Simulation summary

formula & symmetry & method & maximum effective transverse piezoelectric coefficient e$_{31}$,f [C/m2] & maximum piezoelectric energy-harvesting figure of merit (FOM) [GPa] \\
\hline
Ba2YGaS5 & Cmc21 & r2SCAN+rVV10 and r2SCAN & 0.36 & 1.3 \\
monoclinic Ho(CH$_3$ON)$_2$(HCO$_2$)$_3$ & C2 & r²SCAN & 0.20 & 0.7 \\
cubic K$_3$SbTe$_3$ & P2$_1$3 & r2SCAN+rVV10 and r2SCAN & 0.02 & 0 \\
Ba5In4Te4S7 & Imm2 & r2SCAN+rVV10 and r2SCAN & 0.30 & 0.9 \\
orthorhombic AlScBa$_{2}$S$_{5}$ & Cmc2$_{1}$ & r2SCAN+rVV10 and r2SCAN & 0.37 & 1.3 \\
tetragonal C$_8$H$_8$Br$_2$CoN$_4$ & I4$_1$22 & r2SCAN+rVV10 and HSE06 & 0.03 & 0.02 \\
Ag3SF & R3 & r²SCAN & 1.07 & 7.9 \\
C4H7KO6 & Cc & r2SCAN+rVV10 and r2SCAN & 0.24 & 1.5 \\
tetragonal BaAg$_2$F$_8$ (barium silver fluoride) & I$\bar{4}$ & r²SCAN & 0.31 & 1.7 \\
monoclinic V$_5$O$_{12}$ (vanadium oxide) & C2 & r2SCAN+U and HSE06 & 0.73 & 3.9 \\
monoclinic Sr$_4$BiO$_7$ (strontium bismuth oxide) & P2$_1$ & r2SCAN and HSE06 & 0.31 & 0.7 \\
monoclinic Ag$_3$In$_2$GaSe$_6$ (silver indium gallium selenide) & C2 & r2SCAN+rVV10 and r2SCAN & 0.38 & 1.5 \\